Calculated properties

Calculations on Sn3Ge (P-4m2, no. 115) (-0.8% biaxial strain in the (001) plane) with PBE (remark: without LO-TO splitting) yield a top zone-centre optical mode of 200 cm⁻¹.
With LDA, we obtain for CuInTe2 (P3m1) (remark: without LO-TO splitting) a top zone-centre optical mode of 195 cm⁻¹.